When Mg2MnO3 (P-3m1) is calculated with r2SCAN+U, the magnetic moment is 0.00 μB per atom.